We ran DD-RSH-CAM on Sn on Ta's site in Aurivillius-phase SrBi2Ta2O9 (Cmc21) (remark: this charge state isn't settled) and found that its r_min(Sn–O), charge state q = +1 is 2.01 Å, its Sn displacement from the ideal lattice site, charge state +1 is 0.07 Å, its r_min(Sn–O), charge state q = -1 is 1.99 Å and its Sn displacement from the ideal lattice site, charge state -1 is 0.03 Å.